Computed values

A surface Zn atom (bonded to 4 O, and to Cl of the adsorbate; 1.2 Å below the adsorbate-free surface's top heavy atom) beside reacted TaCl5 (split into Cl4Ta (on O and Zn) and Cl (on Zn)) on hydroxyl-terminated wurtzite ZnO(0001) with bridging OH at a surface density of 5.6 nm⁻² (coverage = 0.92/nm2) was studied in r2SCAN ΔSCF on r2SCAN+rVV10 geometries (remark: its lab check passed, but had no case like this; the slab has an unscreened polarization field; the slab's own field lowers the top's lines by roughly 0.2 eV against the substrate's; its calibration, in a metal, may not carry over; other products may be lower), where its Zn 2p3/2 BE (vs. E_vac of the adsorbate-free surface, one-point calibration to experiment) equals 1024.36 eV.